Task: estimate the r²SCAN result for PbNb(PO4)2 (C2/m).
Answer: formation energy -2.38 eV/atom

Q: What does r²SCAN give for Sc2Co3Rh (P63/mmc)?
A: The elastic constant (C11) is 238 GPa, the elastic constant (C12) is 130 GPa, the elastic constant (C13) is 90.7 GPa, the elastic constant (C33) is 231 GPa and the elastic constant (C44) is 41.8 GPa.